{"compound": "interstitial H in amorphous Al-Sn-Zn-O with an Al:Sn:Zn atomic ratio of 1:2:4", "method": "HSE06 (relaxed in HSE06)", "remark": "a learned potential made the glass; not checked against measurements; a larger cell would probably lower r2SCAN's barrier at some sites", "standard deviation over sites of the lowest single-hop barrier (charge -1, from H on metal to a hydroxyl) [eV]": 0.36}
{"compound": "single F-for-O substitution in an amorphous oxide with cation composition In:Ga:Zn = 2:1:3", "method": "DD-PBE0", "remark": "a learned potential made the glass; not checked against measurements; a lower hop is often missed; one hop doesn't show how mobile it is", "standard deviation over sites of the lowest single-hop barrier (charge +1, F moves to another place) [eV]": 0.79}
{"compound": "an O vacancy in amorphous In-Ga-Sn oxide (In:Ga:Sn = 1:1:1)", "method": "DD-PBE0", "remark": "a learned potential made the glass; not checked against measurements", "standard deviation over sites of the lowest single-hop barrier (charge +2, the vacancy moves) [eV]": 0.39}
{"compound": "oxygen vacancy (V_O) in amorphous indium gallium zinc oxide with In:Ga:Zn = 1:3:2", "method": "hybrid DFT (HSE06)", "remark": "a learned potential made the glass; not checked against measurements", "standard deviation over sites of the lowest single-hop barrier (charge +2, the vacancy moves) [eV]": 0.31}